HSE06 run on ordered Ga1.5Al0.5NP (Amm2, orthorhombic), point defect Hg_{Al}, 1-in-4 replacement (remark: doubtful: the k-mesh, or the interpolation on it, may be too coarse) finished: total magnetization of the cell = 0.000 μ_B, maximum local spin moment = 0.000 μ_B
PBEsol run on CdSnP2 chalcopyrite, point defect Ga_{Cd}, 1-in-8 replacement finished: substitution energy = 0.2 eV